## TiSi$_2$C$_3$ (space group P3m1, trigonal)
r2SCAN results
lattice parameter along the a axis: 3.146 angstrom
c-axis lattice parameter: 7.868 angstrom
ρ$_{calc}$: 3.448 g/cm^3
mean distance to the closest neighbouring atom: 1.912 angstrom
minimum first-shell coordination distance d$_{min}$ of C: 1.880 angstrom
longest C–neighbour distance in the first coordination sphere: 2.082 angstrom

## NiAu3 (space group P4/mmm), -1.5% biaxial strain in the (001) plane
AM05 results
N(E) within ~0.2 eV of E$_F$: 0.632 states/eV per atom
average Fermi velocity: 4.849 10⁵ m/s

## Ru$_4$W$_3$Ta$_2$ (space group P-3m1, trigonal)
r2SCAN results
E$_{form}$: 0.0 eV atom⁻¹

## Mo$_3$Nb$_2$Ti (space group Cmmm, orthorhombic)
LDA results
N(E) within ~0.2 eV of E$_F$: 0.921 states/eV per atom

## PdMoHf$_2$ (space group Fm-3m, cubic)
LDA results
E$_{form}$: -0.5 eV atom⁻¹

## Ba2TiCuN (space group P4/mmm)
HSEsol results
calculated band gap E$_g$: 0.0 eV

## SnSc$_2$O (space group R-3m, rhombohedral)
MS-PBEl results
N(E) within ~0.2 eV of E$_F$: 0.475 states/eV per atom
average Fermi velocity: 4.909 10⁵ m/s

## Cu$_3$SbSe$_4$ (space group I-42m, tetragonal)
LAK results
N(E) within ~0.4 eV of E$_F$: 0.292 states/eV per atom